{"compound": "intermetallic Ru2Al3", "space_group": "I4/mmm", "system": "Ru-site Pd (Pd_Ru), sublattice concentration 1/18", "method": "r2SCAN+SOC", "electronic DOS in a window of about ±0.4 eV centered on the Fermi energy [states/eV per atom]": 0.257}
{"compound": "HfSi2TaWZr", "space_group": "Pmn2_1", "method": "BLYP", "electronic DOS in a window of about ±0.4 eV centered on the Fermi energy [states/eV per atom]": 0.304}
{"compound": "As3Cu4GeSr2", "space_group": "P-4m2", "system": "neutral As interstitial (As_i), 30-atom supercell, referenced to the pure elements", "method": "HSE06", "remark": "doubtful: it includes the strain energy of another functional's geometry", "ΔE_f [eV]": 3.27}
{"compound": "orthorhombic antimony selenide", "method": "PBEsol+D3", "computed band gap [eV]": 0.85, "measured": "band gap 1.2 eV (300 K)"}
{"compound": "In2SSe", "space_group": "P3m1", "system": "Se-site As (As_Se) (site 2 of 3), sublattice concentration 1/9", "method": "SCAN+rVV10", "total spin magnetic moment of the cell [μ_B]": 1.001, "largest atomic spin magnetic moment [μ_B]": 0.221}
{"compound": "(001)-oriented scheelite-type IO4Rb surface", "system": "film thickness 6.5 Å", "method": "BLYP", "E_vac − E_CBM [eV]": 4.47}
{"compound": "intermetallic Sc3AuIn2", "space_group": "P4/mmm", "method": "PET-MAD-S 1.6 (machine-learned potential)", "Hill shear modulus [GPa]": 31.33, "E_Hill [GPa]": 81.45, "single-crystal elastic constant C11 [GPa]": 97.93, "single-crystal elastic constant C12 [GPa]": 40.21, "single-crystal elastic constant C13 [GPa]": 61.32, "single-crystal elastic constant C33 [GPa]": 91.55}
{"compound": "chromium antimony triselenide (CrSbSe3)", "space_group": "Pnma", "system": "Cr-site Ti (Ti_Cr), sublattice concentration 1/8", "method": "HSE06", "computed gap between the highest occupied and lowest unoccupied levels [eV]": 1.120, "total spin magnetic moment of the cell [μ_B]": 22, "largest atomic spin magnetic moment [μ_B]": 3.201}
{"compound": "NaLi3H4Se4", "space_group": "P2", "method": "HSE06", "compression modulus [GPa]": 16}
{"compound": "rock-salt hafnium nitride", "system": "Hf-site Cd (Cd_Hf), with 3.7% cadmium", "method": "HSE06", "electronic DOS in a window of about ±0.4 eV centered on the Fermi energy [states/eV per atom]": 0.229}
{"compound": "calcium rhodium cobalt phosphide (CaRhCoP2)", "space_group": "I-4m2", "system": "(100) facet, film thickness 5.8 Å", "method": "PBEsol", "magnetic moment per atom [μB/atom]": 0.00}
{"compound": "palladium (Pd)", "system": "(111) facet, film thickness 17.9 Å", "method": "MACE-MPA-0 (machine-learned potential)", "surface energy per unit area [J/m²]": 1.35, "measured": "Pd (fcc, Fm-3m): mean surface energy 2.1 J/m²"}
{"compound": "Pb6SnSe2Te5", "space_group": "I4mm", "system": "As substituting for Te (site 1 of 5), 20% As", "method": "r2SCAN", "cell length a [Å]": 4.472, "cell length c [Å]": 44.66, "average distance from the dopant site to its 6 nearest neighbors [Å]": 3.093, "relative change in volume per atom [%]": -4.361}
{"compound": "zinc bismuth oxide (ZnBi2O4)", "space_group": "C2/m", "system": "(010) facet, film thickness 5.1 Å", "method": "r2SCAN+rVV10", "E_vac − E_CBM [eV]": 3.10}
{"compound": "O6SbSr2Tl", "space_group": "R-3", "system": "neutral missing Sr atom (V_Sr), 30 atoms/cell", "method": "PBEsol+SOC", "remark": "doubtful: the moment doesn't fit the electron count, so bands are partly filled on this k-mesh", "total spin magnetic moment of the cell [μ_B]": 1.891, "largest atomic spin magnetic moment [μ_B]": 0.266, "max. abs. orbital moment on a single atom [μ_B]": 0.005}
{"compound": "Ga2Te3", "space_group": "Cm", "system": "neutral Ga vacancy, 35-atom cell", "method": "HSE06", "computed largest gap near E_F [eV]": 1.081, "computed gap between the highest occupied and lowest unoccupied levels [eV]": 0.000, "measured": "undoped Ga2Te3 (sphalerite type, F-43m): band gap 1.1 eV"}
{"compound": "indium niobium oxide (InNbO3)", "space_group": "R-3", "system": "sheet, N = 4 layers", "method": "rVV10", "E_vac − E_CBM [eV]": 3.38}
{"compound": "intermetallic Pd13Ag3", "space_group": "Amm2", "method": "r2SCAN", "electronic DOS in a window of about ±0.4 eV centered on the Fermi energy [states/eV per atom]": 1.325}
{"compound": "yttrium scandium indium nitride (Y2ScInN)", "space_group": "P4/mmm", "method": "r2SCAN", "electronic DOS in a window of about ±0.4 eV centered on the Fermi energy [states/eV per atom]": 0.477}
{"compound": "strontium metavanadate (SrV2O6)", "space_group": "C2/m", "system": "(010) facet, film thickness 7.3 Å", "method": "HSE06", "E_vac − E_CBM [eV]": 3.17}
{"compound": "hexagonal gallium(III) sulfide", "space_group": "P6_1", "system": "Ga-site Pb (Pb_Ga) (site 2 of 2), sublattice concentration 1/12", "method": "r2SCAN+rVV10", "computed largest gap near E_F [eV]": 1.549, "computed gap between the highest occupied and lowest unoccupied levels [eV]": 0.244, "measured": "undoped Ga2S3 (Cc): band gap 3.2 eV"}
{"compound": "Fe3Pt2Ni", "space_group": "P4/mmm", "system": "(110) surface, 5.6 Å film", "method": "HSE06", "computed band gap [eV]": 0.00}
{"compound": "magnesium molybdenum oxide (Mg2Mo3O8)", "space_group": "P6_3mc", "system": "O-site Si (Si_O) (next to 2 Mg and 2 Mo), sublattice concentration 1/16", "method": "PBEsol", "average distance from the dopant site to its 4 nearest neighbors [Å]": 1.819}
{"compound": "(10-10)-oriented intermetallic V5Cr surface", "space_group": "P6_3/mmc", "system": "film thickness 4.3 Å", "method": "HSE12s", "remark": "doubtful: it includes the strain energy of another functional's geometry", "surface energy per unit area [J/m²]": 2.83}